DFT results

With r²SCAN+U, we obtain for trigonal AcFeGe2O7 (P3121, No. 152) a shear modulus of 44 GPa and a Young's modulus of 114 GPa.

With r²SCAN+rVV10, we obtain for CuPo (P63mc) a shear modulus of 6 GPa and a Young's modulus of 17 GPa.

With r²SCAN+rVV10, we obtain for trigonal Sr7Mg2Sb2Te6 (P-3m1, No. 164) a shear modulus of 24 GPa and a Young's modulus of 59 GPa.

Calculations on BaSc19As13S7 (Pmmm) with DFT-r2SCAN yield a shear modulus of 60 GPa and a Young's modulus of 147 GPa.

Calculations on hexagonal Hf3B4Bi (P-6m2, No. 187) with DFT-r2SCAN yield a shear modulus of 117 GPa and a Young's modulus of 288 GPa.

With DFT-r2SCAN, we obtain for RuO2 (I41/amd) a shear modulus of 66 GPa and a Young's modulus of 178 GPa.

Calculations on Ni2TiSb (Fm-3m) with DFT-r2SCAN yield a shear modulus of 38 GPa and a Young's modulus of 107 GPa.

Calculations on hexagonal Ac2CuGa3 (P6/mmm, No. 191) with DFT-r2SCAN yield a shear modulus of 26 GPa and a Young's modulus of 69 GPa.

With r²SCAN+U+rVV10, we obtain for orthorhombic NaNi2AlO6 (Pnma, No. 62) a shear modulus of 113 GPa and a Young's modulus of 280 GPa.

With r²SCAN+rVV10, we obtain for monoclinic Cs7AsTe2 (P2/m, No. 10) a shear modulus of 5 GPa and a Young's modulus of 13 GPa.

With r²SCAN+rVV10, we obtain for tetragonal Na2Sc2Hg3 (I4/mmm, No. 139) a shear modulus of 15 GPa and a Young's modulus of 38 GPa.

With DFT-r2SCAN, we obtain for tetragonal Sc8ThN9 (I4/mmm, No. 139) a shear modulus of 138 GPa and a Young's modulus of 336 GPa.

With DFT-PBEsol, we obtain for CaPt2Sn3 (Pn-3m) a shear modulus of 41 GPa and a Young's modulus of 107 GPa.

With DFT-r2SCAN, we obtain for CdSc4Hf(AsO4)6 (Cm) a shear modulus of 69 GPa and a Young's modulus of 181 GPa.

Calculations on Y2Zr5O13 (P1) with DFT-r2SCAN yield a shear modulus of 96 GPa and a Young's modulus of 250 GPa.

Calculations on rhombohedral SrSn2As2 (R-3m, No. 166) with DFT-r2SCAN yield a shear modulus of 33 GPa and a Young's modulus of 79 GPa.